Calculated properties

formula; system; theory; remark; reaction energy of the ligand's uptake [eV]
HfF4(100) with one added HfF4 unit; reaction HfH2* + F* + H2(g) → HfH3* + HF(g) at the added Hf atom (originally bonded to 6 F), 1.52 nm² cell; r²SCAN+rVV10; not checked against measurements; 2.06